{"compound": "alpha-FeSi2", "system": "(001)-plane biaxial strain: -2.4%", "method": "r²SCAN", "lowest zone-center optical phonon frequency (negative if imaginary) [cm⁻¹]": 249.4}
{"compound": "tetragonal Cr2Zn", "space_group": "I4/mmm", "system": "at the lattice parameters of Cr2Al", "method": "LDA", "lowest zone-center optical phonon frequency (negative if imaginary) [cm⁻¹]": -43.48}
{"compound": "tetragonal Zr2InAl", "space_group": "P4/mmm", "system": "(100)-plane biaxial strain: -1%", "method": "r²SCAN", "lowest zone-center optical phonon frequency (negative if imaginary) [cm⁻¹]": 105.5}
{"compound": "hexagonal LiSrBi", "space_group": "P63/mmc", "method": "SOGGA11", "lowest zone-center optical phonon frequency (negative if imaginary) [cm⁻¹]": -428.9, "strong-absorption onset (α = 10 μm⁻¹) [eV]": 1.975, "power reflection coefficient at 589 nm [%]": 49.90, "589 nm refractive index": 5.467, "optical extinction coefficient at a wavelength of 589 nm": 1.351, "193 nm refractive index": 0.903}
{"compound": "monoclinic Pd2InF8", "space_group": "C2/m", "system": "+1% [010] uniaxial strain, lateral dimensions fixed", "method": "PET-MAD-S 1.6 (machine-learned potential)", "lowest zone-center optical phonon frequency (negative if imaginary) [cm⁻¹]": 70.03}
{"compound": "Rh2In3", "space_group": "P-3m1", "system": "at 16 GPa", "method": "PBEsol", "lowest zone-center optical phonon frequency (negative if imaginary) [cm⁻¹]": 121.4}
{"compound": "orthorhombic Pt5ZnAl2", "space_group": "Cmmm", "method": "SevenNet-l3i5 (machine-learned potential)", "lowest zone-center optical phonon frequency (negative if imaginary) [cm⁻¹]": 34.04}
{"compound": "CdHg2Zn2S5", "space_group": "R3m", "method": "PET-MAD-S 1.6 (machine-learned potential)", "lowest zone-center optical phonon frequency (negative if imaginary) [cm⁻¹]": 19.73, "average κL at 300 K [W/m-K]": 1.157, "phonon thermal conductivity perpendicular to the c-axis at 300 K [W/m-K]": 1.486, "lattice contribution to the c-axis thermal conductivity at 300 K [W/m-K]": 0.499, "κl,avg (300 K, no isotope scattering) [W/m-K]": 1.174}